First-principles data

| Crystal | Symmetry | Case | Method | Remark | Result | experimental value |
|---|---|---|---|---|---|---|
| gaseous AlEtCl | - | name: chloro(ethyl)aluminium | ωB97M-V//ωB97X-D3(BJ) | - | Al 3s character of the vertically ionized orbital 33 %; Al 3p character of the vertically ionized orbital 31 %; C 2p character of the vertically ionized orbital 15 %; Cl 3p character of the vertically ionized orbital 9 %; vacated-MO fraction outside the free atoms' occupied AO shells (vertical ionization) 7 %; RMS radius of the vertically ionized orbital 1.9 angstrom | - |
| Si DB backed by three Si atoms near the Si(001)/Al₂O₃ interface | - | 0.9 Å into the Si from interface 1, the upper (001) face of Si against Al2O3, total charge 0, reaction: Si• + HF → Si-F + H | RPBE | one path at one site in one model; the start was held apart, and is no minimum; the released atom ends up bonded, not free; the path dips below its start; not checked against measurements | initial-state energy relative to the isolated neutral dangling bond and gas-phase HF 0.22 eV | - |
| vanadium disilicide | P6₂22, no. 180 | - | PBEsol on rescaled r2SCAN geometries | - | heat of formation -0.6 eV atom⁻¹ | formation enthalpy -30 kcal/mol (298 K) |
| WOCl4 adsorbed on Ru(0001), with a quarter layer of O in hcp hollows (2×2) | - | coverage 0.99 per nm², intact | rev-vdW-DF2 | not checked against measurements; at best metastable, as a reacted form is lower in r2SCAN+rVV10 | ΔE_ads (negative means binding) -2.61 eV | - |
| PSG with a cation fraction P/(P + Si) of 1/9 (model Si₃₂P₄O₇₄) | - | reaction P=O + HF → P(F)-OH of one molecule with one P=O bond, at one 1.45 Å bond picked for a low transition state, with the attacked P bonded to 4 O, and the double bond's O to 1 P, at the transition state | r2SCAN+rVV10 | the glass is a bond-switching model; other bonds change too; the highest of 2 saddles | distance from the attacked P to the double bond's O 1.57 Å; P(attacked)–F(molecule) distance 1.96 angstrom; distance between the attacking molecule's fluorine and the transferring hydrogen 2.05 angstrom; distance from the double bond's O to the transferred H 0.97 Å | - |
| gas-phase reaction PdCl2(tmeda) → PdCl2 + tmeda | - | tmeda: tetramethylethylenediamine | r2SCAN-D4//PBE0-D3(BJ) | not checked against measurements; spin-orbit coupling is treated only roughly; the program warned about an electronic state | bond dissociation enthalpy at 298 K 306.3 kJ/mol | - |
| wurtzite GaN | P63mc | As on N's site next to interstitial H, net spin 1 μB at charge 0 and 0 μB at charge -1, in a metastable form at charge 0 | HISS | one charge is never the lowest (negative U); this method missed its lab check | (0/−) thermodynamic transition level above the valence band edge 2.03 eV; (0/−) thermodynamic transition level below the conduction band edge 2.03 eV | - |
| H2O2 adsorbed on bare amorphous InGaZnO4 | - | coverage 0.86 per nm², intact | r2SCAN+rVV10 | one small patch, and a learned potential made the glass; at best metastable, as a reacted form is lower in r2SCAN+rVV10 | net Bader charge of the adsorbate -0.04 e; VL shift upon adsorption -0.16 eV | - |
| R3m-phase InGaZnO₄ doped on the In site at Zr/(Zr + In) = 11.1 at.% (1.4×10²¹ Zr atoms/cm³) | - | layered Ga/Zn ordering, periodically repeated neutral impurities, r2SCAN lattice of the pure host crystal, spin-orbit coupling not included | TASK on r2SCAN geometries | not checked against measurements | number of free electrons per dopant atom 1 | - |
| Co/Si-terminated CoSi(100) slab with Hf substituted for one of its top-layer Si atoms | - | - | rev-vdW-DF2 | this method missed its lab check on pure metals | seg. energy (ref. like site at depth 4.4 Å, negative favors this site) -0.85 eV | - |
| noncrystalline SiO₂ surface with 4.1 OH per 100 Å² | - | etch step (*O)2SiCl2 + HF(g) → (*O)SiCl2F + *OH (HF breaking the Si-O back bond; once the site has reacted with 1 HCl), Si site with initial bond lengths Si-O 1.60, 1.61 Å and Si-Cl 2.02, 2.04 Å, breaking the 1.61 Å bond, 1.45 nm² cell | r2SCAN+rVV10 | one patch of a glass that a learned potential made; one site of one small amorphous model; the surface is metastable, as it has a lower form | pre-reaction highest occupied energy level of the slab with respect to vacuum -7.97 eV; energy of the lowest unoccupied state of the initial slab, referenced to vacuum -1.63 eV; Δμ_z per cell (TS − initial surface, z pointing out of the surface) -0.03 e Å | - |
| bare (0001) face of alpha-phase Al₂O₃ | - | etch step *AlF2 + HF(g) → *AlF2-F + H (on 1 O) (HF splitting its H-F bond; once the site has reacted with 2 HF), 1.37 nm^2 surface supercell | r2SCAN+rVV10 | - | length of the newly formed Al-F bond in the product 1.99 angstrom | - |
| one adsorbed Zn atom on an W(110) substrate | - | adsorption only, no surface reaction | PBEsol | the same calculation in r2SCAN+rVV10 missed its lab check | E_b = E_slab + E_atom − E_slab+atom 1.83 eV | - |
| amorphous Si₂N₂O network | - | one Kr atom, most stable site in a single supercell, center 3.21 Å from the nearest unperturbed host atom, shortest guest–host distance d(Kr–O) = 3.26 Å | r2SCAN on r2SCAN+rVV10 geometries | not checked against measurements; a learned potential made the glass | solution energy (relative to the free gas, negative if bound) 0.02 eV | - |
| a-Ga-Zn-O (cation ratio Ga:Zn = 5:1) | - | Ga atom (neighbours O at 1.84, 1.86, 1.89, 1.96 and 2.06 Å; nearest metal Ga at 2.84 Å; 2.56 Å from the defect) at an O vacancy (charge +2; the missing O was bonded to 3 Ga; nearest metals Ga at 2.3 Å, Ga at 2.3 Å, Ga at 2.6 Å, Ga at 2.8 Å and Ga at 3.5 Å) | r2SCAN ΔSCF | not checked against measurements; a learned potential made the glass; without the cell's charged background, about 0.2 eV higher per unit of positive charge | Ga 2p core-level binding energy shift relative to the Ga average in the defect-free film -0.20 eV | - |
| fluorinated β-Ga2O3(010), with 11.6 F per nm² | - | ligand transfer F* + Al(C2H5)3 → C2H5* + AlF(C2H5)2, which hands C2H5 to a top Ga atom (originally bonded to 3 F and 2 O), 1.37 nm² cell | r2SCAN+rVV10 | not checked against measurements; the surface is metastable, as it has a lower form | ΔE_rxn (separated reactants → separated products) -1.22 eV; reaction energy to the adsorbed products, referenced to the separated reactants, excluding desorption -3.17 eV; energy to desorb the gaseous product 1.95 eV | - |